| formula | space group | method | result |
|---|---|---|---|
| orthorhombic Rb₃AgS₂ | Ibam | r2SCAN+rVV10 | volume per atom 35 A^3/atom |
| triclinic AgBiVO₅ | P-1 | HSE06 | max. abs. magnetic moment per Ag atom (within atomic spheres) 0.50 μB; max. abs. magnetic moment per O atom (within atomic spheres) 0.11 μB |
| elpasolite Cs₂KInF₆ | Fm-3m | r2SCAN | energy above the convex hull 0.0 meV per atom; energy of cohesion 4.01 eV per atom; density 4.47 g/cc |
| rhombohedral Th₂GeSe | R-3m | r2SCAN+rVV10 | interband contribution to ε_2 at 3 eV 10; interband contribution to ε_2 at 5 eV 7.2 |
| orthorhombic Y₃AuC | Pnma | r2SCAN | shortest Y–C bond length 2.47 Å; shortest Y–Au bond length 2.94 Å |
| tetragonal BaFe₂CmO₅ | P4/mmm | r2SCAN+U | DOS effective mass m_d* of the conduction band 8.2 m_e; conduction-band effective DOS at room temperature 5.9e+20 cm^-3; energy offset of the next same-spin conduction band 0.46 eV; hole effective mass m_p* 1.7 m_e; valence band DOS mass 4.5 m_e; valence band effective density of states N_v at room temperature 2.4e+20 cm^-3 |
| orthorhombic CaLa₃Te₄ | Cmmm | r2SCAN+rVV10 | N(E_F) including spin-orbit coupling 0.55 per eV per atom |
| CaLa3Bi4 | Pm-3m | r2SCAN+rVV10 | reflectance at 450 nm 38 %; reflectance at 550 nm 32 %; reflectance at 633 nm 32 %; reflectance at 650 nm 32 % |